First-principles data

La2Ni4ZnGe3 (P-4m2) was studied in DFT (r2SCAN), where its states at the Fermi level per eV per atom of its element (La 5d) equals 0.66, its states at the Fermi level per eV per atom of its element (La 4f) equals 0.077, its states at the Fermi level per eV per atom of its element (Ni 3d) equals 0.61, its states at the Fermi level per eV per atom of its element (Zn 3d) equals 0.012, its states at the Fermi level per eV per atom of its element (Ge 4s) equals 0.032 and its states at the Fermi level per eV per atom of its element (Ge 4p) equals 0.45.

Li3BS3 (Pnma) was studied in DFT (r2SCAN), where its elastic constant (C11) equals 46.1 GPa, its elastic constant (C12) equals 17.2 GPa, its elastic constant (C13) equals 19.2 GPa, its elastic constant (C22) equals 54.5 GPa, its elastic constant (C23) equals 15.7 GPa and its elastic constant (C33) equals 47.8 GPa.